Simulation summary

LAK on r2SCAN geometries run on amorphous-phase InGaZnO4, Zn atom (neighbours O at 1.98, 2.00 and 2.00 Å; H at 1.66 Å; nearest metal Zn at 2.66 Å; 1.66 Å from the defect) at an O vacancy holding two H (charge +2; as one H on metal and a hydroxyl; the missing O was bonded to 1 Ga and 3 Zn; nearest metals Zn at 1.8 Å, Zn at 1.9 Å, Zn at 2.7 Å, Ga at 3.1 Å and In at 3.4 Å) (remark: such values missed their lab check; a learned potential made the glass) finished: nuclear quadrupole coupling constant C_Q of ⁶⁷Zn = -13.0 MHz, quadrupolar asymmetry parameter η_Q = 0.50
r²SCAN run on In-Ga-Zn oxide (amorphous, 1:3:6 metal atomic ratio), Zn atom (bonded to 4 O; 3.57 Å from the defect) at an O vacancy (charge 0; the missing O was bonded to 1 In, 2 Ga and 1 Zn; nearest metals Ga at 1.7 Å, Ga at 1.7 Å, Zn at 1.8 Å, In at 2.7 Å and Ga at 3.2 Å) (remark: such values missed their lab check; a learned potential made the glass) finished: nuclear quadrupole coupling constant C_Q of ⁶⁷Zn = 42.2 MHz, quadrupolar asymmetry parameter η_Q = 0.59
r²SCAN run on In-Ga-Zn oxide (amorphous, 1:1:4 metal atomic ratio), Zn atom (bonded to 4 O; 3.75 Å from the defect) at interstitial H (charge -1; as H on metal; nearest metals Ga at 1.5 Å, Ga at 2.3 Å, Zn at 2.5 Å, Zn at 3.0 Å and Ga at 3.1 Å) (remark: such values missed their lab check; a learned potential made the glass; usually not the lowest form at this charge) finished: nuclear quadrupole coupling constant C_Q of ⁶⁷Zn = 13.0 MHz, quadrupolar asymmetry parameter η_Q = 0.26
LAK on r2SCAN geometries run on In-Ga-Zn oxide (amorphous, 5:1:6 metal atomic ratio), Zn atom (bonded to 4 O; 3.69 Å from the defect) at an O vacancy holding one H (charge -1; as H on metal; the missing O was bonded to 1 In, 1 Ga and 1 Zn; nearest metals Ga at 1.8 Å, Zn at 2.1 Å, In at 2.7 Å, In at 3.0 Å and Zn at 3.0 Å) (remark: such values missed their lab check; a learned potential made the glass; it may ionize in a larger cell; metals trap two of the electrons, and in HSE06 such forms are almost never as stable as charge +1; includes a lasting rearrangement of the glass) finished: nuclear quadrupole coupling constant C_Q of ⁶⁷Zn = 38.2 MHz
r²SCAN run on amorphous oxide of In and Zn in the atomic ratio 1:3, Zn atom (bonded to 3 O and 1 H; to 4 O without the defect; 1.66 Å from the defect) at an O vacancy holding one H (charge +1; as H on metal; the missing O was bonded to 1 In and 3 Zn; nearest metals Zn at 1.7 Å, In at 2.1 Å, Zn at 2.2 Å, Zn at 2.5 Å and Zn at 3.1 Å) (remark: such values missed their lab check; a learned potential made the glass) finished: nuclear quadrupole coupling constant C_Q of ⁶⁷Zn = 15.0 MHz, quadrupolar asymmetry parameter η_Q = 0.55
LAK on r2SCAN geometries run on In-Ga-Zn oxide (amorphous, 2:3:1 metal atomic ratio), Zn atom (bonded to 4 O; 3.48 Å from the defect) at an O vacancy (charge 0; the missing O was bonded to 1 In and 2 Ga; nearest metals In at 1.4 Å, Ga at 2.0 Å, Ga at 2.5 Å, Zn at 3.5 Å and Ga at 3.5 Å) (remark: such values missed their lab check; a learned potential made the glass) finished: nuclear quadrupole coupling constant C_Q of ⁶⁷Zn = 28.5 MHz
LAK on r2SCAN geometries run on amorphous In-Ga-Zn oxide (In:Ga:Zn = 1:3:2), Zn atom (bonded to 4 O at 1.89 to 2.02 Å), defect-free, quenched sample 7 (remark: such values missed their lab check; a learned potential made the glass) finished: nuclear quadrupole coupling constant C_Q of ⁶⁷Zn = -21.4 MHz
LAK on r2SCAN geometries run on In-Ga-Zn oxide (amorphous, 2:1:1 metal atomic ratio), Zn atom (bonded to 4 O; 3.10 Å from the defect) at interstitial H (charge -1; as H on metal; nearest metals In at 1.8 Å, In at 2.3 Å, Zn at 2.4 Å, Zn at 3.0 Å and Zn at 3.1 Å) (remark: such values missed their lab check; a learned potential made the glass; usually not the lowest form at this charge) finished: nuclear quadrupole coupling constant C_Q of ⁶⁷Zn = 21.0 MHz